Calculated properties

formula & symmetry & system & method & remark & result \\
\hline
Ru & P6$_{3}$/mmc, no. 194 & substitutional-interstitial Mg-C pair (Mg on the Ru site), 96-site supercell, 3.29 Å apart, sharing 3 host neighbours, C beside 6 Ru & DFT (r2SCAN) & not checked against measurements; the interaction reaches far, so further shells and periodic images may matter & E$_{bind}$ (> 0 attractive, < 0 repulsive) 0.247 eV \\
Mo & Im$\bar{3}$m, no. 229 & substitutional-interstitial W-N pair (W on the Mo site), 108-site supercell & DFT (r2SCAN) & not checked against measurements & E$_{b}$ of the most stable configuration found (E$_{b}$ > 0 for attraction) 0.015 eV \\